DFT results

The band of the Hf-O stretch of O bonded to C and Hf (mixed with the O-C stretch of CH3 bonded to O; 2 modes per cell) at the reacting site before the step O-Hf(OMe)3* → O-HfH(OMe)2* + H2C=O (earlier: Hf(OMe)4 monomer binds at O-H and loses OMe as MeOH) on OH-terminated α-cristobalite SiO2(101) with 4.9 single Si-OH groups per nm² (cell area 1.6 nm²) was studied in DFT (PBEsol) (remark: not checked against measurements; less sure, as it couples to atoms that were held), where its IR intensity per cell from the dynamic dipole normal to the surface equals 30 km/mol.
The band of the umbrella of SiH3 bonded to Si (one mode per cell) at the reacting site after the step SiH4(g) → SiH3* + H* (at two neighbouring top atoms (bare Si and bare Si)) on H/Si(111) (H-capped everywhere but the reacting site) (cell area 1.2 nm²) was studied in rev-vdW-DF2 (remark: not checked against measurements; the product may have lower forms), where its IR intensity per cell from the dynamic dipole normal to the surface equals 100 km/mol.
Within DFT (PBEsol), the band of the antisymmetric N-H stretch of weakly hydrogen-bonded NH2 bonded to Si (one mode per cell) at the reacting site before the step N-H* + SiHCl3 → N-SiHCl2* + HCl on β-Si3N4(0001) with 6.0 NH2 and 6.0 NH per nm² (1.5 nm² cell) (remark: not checked against measurements; rough, from few k-points) is found to have an in-plane IR intensity per cell (x + y) of 36 km/mol.